First-principles data

r2SCAN+U predicts that BaGa2O(AsO4)2 (C2) has a magnetic moment per atom of 0.00 Bohr magnetons per atom. r2SCAN meta-GGA predicts that Ba4Nb25O40 (P2/m) has a magnetic moment per atom of 0.00 Bohr magnetons per atom.